First-principles data

CuBaIO6 (P312) by r²SCAN → effective hole mass parallel to the ab plane 10 m_e, m_h* (∥ c) 20 m_e
intermetallic FePd3 (R-3m) by r²SCAN → C11 267 GPa, C12 128 GPa, C13 127 GPa, C33 314 GPa, C44 54.9 GPa, C14 25.3 GPa
intermetallic Ni2PdSn (Fm-3m) by r²SCAN → 3d-projected electron count per Ni site in the occupied bands 9.0, barycentre of the filled part of the Ni 3d band referenced to the Fermi energy -1.58 eV, 4d-projected electron count per Pd site in the occupied bands 9.4, barycentre of the filled part of the Pd 4d band referenced to the Fermi energy -3.17 eV, 5s-projected electron count per Sn site in the occupied bands 1.4, barycentre of the filled part of the Sn 5s band referenced to the Fermi energy -8.51 eV
intermetallic MoRu3 (Pmm2) by r²SCAN → Ru–Ru nearest-neighbor distance 2.66 Å, minimum Mo–Ru interatomic distance 2.68 Å